Computed values

| Compound | Space group | Theory | Formation energy per atom [eV atom⁻¹] |
|---|---|---|---|
| ScCu2Si | Cmcm | PET-MAD-S 1.6 (machine-learned potential) | -0.50 |